First-principles data

Within DFT-r2SCAN, Ba₈Nb₇O₂₄ in P3m1, trigonal is found to have a mean atomic volume of 14.5 A^3/atom.
Within r2SCAN+rVV10, Li₂GeF₆ in P321, trigonal is found to have a formation energy of -3.00 eV/atom.
SrO₂ in I4/mmm, tetragonal was studied in DFT-HSE06, where its calculated direct gap Eg^dir equals 4.67 eV.
Within DFT-r2SCAN, Pd3Se4 in Fd-3m is found to have a density of 7.19 g/cm3, an E_hull (compound itself excluded from the hull) of 36 meV per atom, a cohesive energy per atom of 3.53 eV/atom and a D(EF) of 0.46 per eV per atom.
Within DFT-HSE06, BaB₂S₄ in Cc, monoclinic is found to have a calculated direct gap Eg^dir of 3.78 eV and a calculated Eg^SOC of 3.68 eV.
Within PBEsol, quasi-harmonic to first order, SrZn2O3 in Cmc21 is found to have an average linear thermal expansion coefficient at 300 K (PBEsol) of 5.5 ppm/°C, a linear thermal expansivity α averaged from 300 K to 1000 K using the PBEsol functional of 6.9 ppm/°C, a PBEsol Grüneisen parameter γ at 300 K of 0.73, a PBEsol thermal pressure coefficient at 300 K of 1.79 MPa/K, an a-axis thermal expansion coefficient at 300 K (PBEsol) of 3 ppm/°C and a PBEsol thermal expansion coefficient of lattice parameter b at T = 300 K of -3.9 ppm/°C.
LiCrGeO₄ in Imma, orthorhombic (temperature: 300) was studied in DFT-HSE06 (remark: without scattering by spins), where its lattice thermal conductivity along the most conductive direction at 300 K from the Boltzmann transport equation with HSE06 equals 29.54 W/m-K, its HSE06-BTE average κ_lat at 300 K with no isotope scattering equals 27.69 W/m-K, its a-axis lattice thermal conductivity at 300 K (BTE, HSE06) equals 29.54 W/m-K, its phononic thermal conductivity κph parallel to the crystallographic b axis at 300 K from the BTE at the HSE06 level equals 23.74 W/m-K and its phonon thermal conductivity along c at 300 K from Boltzmann transport calculations with the HSE06 hybrid functional equals 27.56 W/m-K.
Within Boltzmann equation in r2SCAN, HoBiO₃ in R3c, rhombohedral is found to have a coherence fraction κC/(κP + κC) at 300 K from r2SCAN BTE calculations of 10.93 %, a ratio of largest to smallest principal lattice thermal conductivity at 300 K from the phonon Boltzmann equation at the r²SCAN level of 1.06, a lowest directional κL at 300 K (r2SCAN) of 3.27 W/m-K, an average phonon linewidth-to-frequency ratio at 300 K from the Boltzmann transport equation with r2SCAN of 4.12 % and a mean κ_lat at T = 300 K obtained by solving the phonon Boltzmann equation with r2SCAN force constants of 3.40 W/m-K.
CaGeO₃ in R3̄m, rhombohedral was studied in DFT-HSE06, where its calculated direct gap Eg^dir equals 4.90 eV, its density equals 4.73 g/cm3 and its E_hull (compound itself excluded from the hull) equals 236 meV per atom. Experimentally, CaGeO3 (perovskite, Pnma) has a density of 5.17 g/cm³.
Within DFT-r2SCAN, the (201) surface of Sr₂HfS₄ in Pbam, orthorhombic is found to have an ionisation energy of 4.85 eV.
MgBe₂Se₃ in Cc, monoclinic was studied in Boltzmann equation in the hybrid HSE06, where its off-diagonal fraction κOD/κL at 300 K from phonon Boltzmann transport at the HSE06 level equals 0.88 %, its κL,max/κL,min (HSE06, 300 K) equals 1.05, its smallest principal value of the lattice thermal conductivity tensor at 300 K (HSE06) equals 19.4 W/m-K, its mean phonon Γ/ω (HSE06, 300 K) equals 0.5 % and its average lattice thermal conductivity at 300 K from the Boltzmann transport equation (HSE06) equals 19.74 W/m-K.
Within DFT-HSE06, CaSnO3 in Pnma is found to have a lattice thermal conductivity along the most conductive direction at 300 K from the Boltzmann transport equation with HSE06 of 6.98 W/m-K.
Within DFT-HSE06, MgCd2Te3 in Cmc21 is found to have a calculated direct gap Eg^dir of 2.13 eV.
SrCaLaBiO₆ in Pc, monoclinic was studied in r2SCANh, where its net spin moment equals 0.00 μB per atom.
LiCrBr₄ in P2/m, monoclinic was studied in r2SCAN+rVV10 (remark: the magnetic order is undecided), where its maximum atomic magnetic moment μ_max equals 2.85 Bohr magnetons, its spontaneous magnetization equals 0.24 T and its energetic preference for ferromagnetism over the lowest-lying alternative ordering equals 0.0 meV per magnetic atom.
Within DFT-HSE06, Bi2(SO4)3 in C2/c is found to have a clamped-ion dielectric permittivity ε(∞) of 2.94, a minimum optical phonon frequency at q = 0 of 34 cm-1 and an ω_max(Γ) with LO–TO splitting of 1268 cm-1.
Sc₄TiN₅ in I4/m, tetragonal was studied in DFT-PBEsol, where its G equals 178 GPa and its E-modulus equals 426 GPa.
Within DFT-r2SCAN, BaRu₂Ge₂ in Fddd, orthorhombic is found to have a formation energy of -0.54 eV/atom.
Gd3FeO6 in Cmc21 was studied in r2SCAN, with HSE06's ε∞, where its ω_max(Γ) with LO–TO splitting equals 670 cm-1.
Within G₀W₀@r2SCAN, Bi₃Se₂S₂ in C2/m, monoclinic is found to have an inelastic lifetime τ of 2 eV electrons in the G0W0 approximation of 4.2 fs, an inelastic mean free path of electrons at 2 eV from one-shot GW of 1.8 nm, an inelastic mean free path of electrons at 5 eV from one-shot GW of 1.4 nm, a hot-hole lifetime at 2 eV (G0W0) of 16.8 fs and a hole IMFP at 2 eV (G0W0) of 4.0 nm.
MgGa₂S₄ in C2/c, monoclinic was studied in DFT-HSE06, where its calculated Eg equals 3.22 eV.
Within DFT-HSE06, Mg₄ZnSe₅ in Cmc2₁, orthorhombic is found to have a calculated Eg of 3.38 eV.
MoSi2-type OsAl₂ was studied in Boltzmann equation in r2SCAN, where its coherence fraction κC/(κP + κC) at 300 K from r2SCAN BTE calculations equals 0.41 %, its ratio of largest to smallest principal lattice thermal conductivity at 300 K from the phonon Boltzmann equation at the r²SCAN level equals 1.03, its lowest directional κL at 300 K (r2SCAN, phonon BTE) equals 22.79 W/m-K, its average phonon linewidth-to-frequency ratio at 300 K from the Boltzmann transport equation with r2SCAN equals 0.79 % and its orientationally averaged κ_lat at 300 K from r2SCAN equals 23.2 W/m-K.
Within DFT-r2SCAN, HfTiZnN in P6₃mc, hexagonal is found to have a formation energy of -1.07 eV/atom.
TiGeSi in Cmcm, orthorhombic was studied in DFT-r2SCAN, where its mean atomic volume equals 15.2 A^3/atom.
MgHfIr2 in Fm-3m was studied in DFT-r2SCAN, where its mean atomic volume equals 15.9 A^3/atom.
BaSr₂Ti₂O₇ in I4/mmm, tetragonal was studied in DFT-r2SCAN, where its bulk modulus K equals 150 GPa.
Within DFT-r2SCAN, defect chalcopyrite CdGa₂S₄ in I4̄, tetragonal is found to have a density of 3.95 g/cm3, an E_hull (compound itself excluded from the hull) of -30 meV per atom and a cohesive energy per atom of 3.50 eV/atom. Measurements on CdGa2S4 (I-4) find a density of 4.03 g/cm³ (defect chalcopyrite).
Be₂Ge₂Sb₃P in C2, monoclinic was studied in Boltzmann equation in r2SCAN, where its coherence fraction κC/(κP + κC) at 300 K from r2SCAN BTE calculations equals 0.09 %, its ratio of largest to smallest principal lattice thermal conductivity at 300 K from the phonon Boltzmann equation at the r²SCAN level equals 1.16, its lowest directional κL at 300 K (r2SCAN, phonon BTE) equals 25.86 W/m-K, its mode-averaged phonon linewidth normalized by frequency at 300 K with the r2SCAN meta-GGA equals 0.4 % and its mean κ_lat at T = 300 K obtained by solving the phonon Boltzmann equation with r2SCAN force constants equals 28.08 W/m-K.
FeCuSb in P4/nmm, tetragonal was studied in DFT-r2SCAN, where its formation energy equals 0.05 eV/atom.
The (213̄0) surface of AlN was studied in r2SCAN+rVV10, where its specific surface energy equals 2.74 J m⁻².
Within time-dependent r2SCAN, MgFe₂Mo₂O₈Cl₂ in C2/m, monoclinic is found to have a position of the main maximum of −Im(1/ε) in TD-DFT of 20.4 eV.